DFT results

r²SCAN shifted to the HSE06 gap run on Y2GeS5 (P21/c) finished: long-wavelength refractive index = 2.59, electronic dielectric constant = 6.73, real part of the complex refractive index at 589 nm = 2.76, birefringence Δn at long wavelengths = 0.123, birefringence at 589 nm = 0.154, V-number = 12
r²SCAN shifted to the HSE06 gap run on Np2MgCa3N6 (C2/m, no. 12) finished: long-wavelength refractive index = 2.59, electronic dielectric constant = 6.71, real part of the complex refractive index at 589 nm = 2.76, birefringence Δn at long wavelengths = 0.323, birefringence at 589 nm = 0.340, direct absorption edge (α = 1 μm⁻¹) = 1.74 eV
r²SCAN shifted to the HSE06 gap run on Pu3ThCs2O12 (C2/m, no. 12) finished: long-wavelength refractive index = 2.11, electronic dielectric constant = 4.46, real part of the complex refractive index at 589 nm = 2.28, birefringence Δn at long wavelengths = 0.142, birefringence at 589 nm = 0.290, direct absorption edge (α = 1 μm⁻¹) = 2.37 eV
r²SCAN shifted to the HSE06 gap run on rock-salt InN (Fm-3m) finished: long-wavelength refractive index = 2.81, electronic dielectric constant = 7.89, real part of the complex refractive index at 589 nm = 3.09, direct absorption edge (α = 1 μm⁻¹) = 1.84 eV, calculated absorption edge offset above Eg = 0.88 eV, direct absorption edge (α = 10 μm⁻¹) = 3.10 eV [lab value: InN (P63mc): refractive index = 2.65 (at 620 nm, synchrotron normal-incidence reflectance), electronic permittivity = 8.4]
r²SCAN shifted to the HSE06 gap run on ZnVO5As (Pnma, no. 62) finished: long-wavelength refractive index = 1.82, electronic dielectric constant = 3.31, real part of the complex refractive index at 589 nm = 1.85, birefringence Δn at long wavelengths = 0.078, birefringence at 589 nm = 0.086, V-number = 34
r²SCAN+U shifted to the HSE06 gap run on Cr4OF11 (P-1, no. 2) finished: long-wavelength refractive index = 1.76, electronic dielectric constant = 3.10, real part of the complex refractive index at 589 nm = 1.84, birefringence Δn at long wavelengths = 0.323, birefringence at 589 nm = 0.468, direct absorption edge (α = 1 μm⁻¹) = 2.77 eV
r²SCAN+U shifted to the HSE06 gap run on HgCoC2O6 (R-3, no. 148) finished: long-wavelength refractive index = 1.88, electronic dielectric constant = 3.55, real part of the complex refractive index at 589 nm = 1.92, birefringence Δn at long wavelengths = 0.226, birefringence at 589 nm = 0.245, V-number = 29
r²SCAN shifted to the HSE06 gap run on ReLi5O6 (C2/m, no. 12) finished: long-wavelength refractive index = 2.19, electronic dielectric constant = 4.79, real part of the complex refractive index at 589 nm = 2.30, birefringence Δn at long wavelengths = 0.044, birefringence at 589 nm = 0.056, V-number = 14
r²SCAN+rVV10 shifted to the HSE06 gap run on Cs2PdBr3F (Amm2) finished: long-wavelength refractive index = 1.78, electronic dielectric constant = 3.16, real part of the complex refractive index at 589 nm = 1.83, birefringence Δn at long wavelengths = 0.240, birefringence at 589 nm = 0.296, V-number = 19
r²SCAN+rVV10 shifted to the HSE06 gap run on C8H16Ag2N8Pt (P-1, no. 2) finished: long-wavelength refractive index = 1.79, electronic dielectric constant = 3.22, real part of the complex refractive index at 589 nm = 1.85, birefringence Δn at long wavelengths = 0.165, birefringence at 589 nm = 0.226, V-number = 18
r²SCAN+U shifted to the HSE06 gap run on TiFeO3 (P1, no. 1) finished: long-wavelength refractive index = 2.32, electronic dielectric constant = 5.37, real part of the complex refractive index at 589 nm = 2.47, birefringence Δn at long wavelengths = 0.142, birefringence at 589 nm = 0.156, direct absorption edge (α = 1 μm⁻¹) = 2.57 eV [lab value: TiFeO3 (ilmenite, R-3): refractive index = 2.7 (at 589 nm, in the basal plane)]
r²SCAN+U shifted to the HSE06 gap run on TiMnBa2O6 (Fm-3m, no. 225) finished: long-wavelength refractive index = 2.44, electronic dielectric constant = 5.94, real part of the complex refractive index at 589 nm = 2.62, V-number = 8.6, direct absorption edge (α = 1 μm⁻¹) = 2.93 eV, calculated absorption edge offset above Eg = 0.11 eV